{"compound": "Au2HfAl", "space_group": "Fm-3m", "system": "(311) surface", "method": "DFT (PBEsol)", "work function [eV]": 4.2}
{"compound": "RbLa4InTe4(0 0 1) slab", "space_group": "P2/m", "method": "DFT (PBEsol)", "work function [eV]": 1.1}
{"compound": "LaIr2Ga2(1 0 1) slab", "space_group": "P4/nmm", "method": "DFT (r2SCAN)", "work function [eV]": 3.3}
{"compound": "Mo6ZnP(2 2 1) slab", "space_group": "Pm-3", "method": "DFT (r2SCAN)", "work function [eV]": 4.1}
{"compound": "HfTa2C3(0 1 0) slab", "space_group": "Immm", "method": "DFT (r2SCAN)", "work function [eV]": 3.3}
{"compound": "Ho3Pt2(1 0 0) slab", "space_group": "P4/mbm", "method": "DFT (r2SCAN)", "work function [eV]": 3.2}
{"compound": "NbCu2Au15In2", "space_group": "C2/m", "system": "(101) surface", "method": "DFT (r2SCAN)", "work function [eV]": 4.6}
{"compound": "pyrite-type CuS2(2 1 0) slab", "method": "DFT (r2SCAN)", "work function [eV]": 5.4}
{"compound": "Sc4GeS2(0 1 1) slab", "space_group": "Cmcm", "method": "r²SCAN+rVV10", "work function [eV]": 2.9}
{"compound": "VMo7(2 1 1) slab", "space_group": "P4/mmm", "method": "DFT (r2SCAN)", "work function [eV]": 3.8}
{"compound": "TiNiCu2", "space_group": "Pmmn", "system": "(201) surface, no spin", "method": "DFT (r2SCAN)", "work function [eV]": 4.5}
{"compound": "YPt5Al", "space_group": "P4/mmm", "system": "(111) surface", "method": "DFT (r2SCAN)", "work function [eV]": 4.5}
{"compound": "Sc4HfN5(0 0 1) slab", "space_group": "I4/m", "method": "DFT (r2SCAN)", "work function [eV]": 2.3}
{"compound": "Sc2W5B7(1 5 1) slab", "space_group": "Cmcm", "method": "DFT (r2SCAN)", "work function [eV]": 4.4}
{"compound": "Hf5Ir3B(11-22) slab", "space_group": "P63/mcm", "method": "DFT (PBEsol)", "work function [eV]": 4.0}
{"compound": "Hf5Ge3B", "space_group": "P63/mcm", "system": "(11-20) surface", "method": "DFT (r2SCAN)", "work function [eV]": 4.4}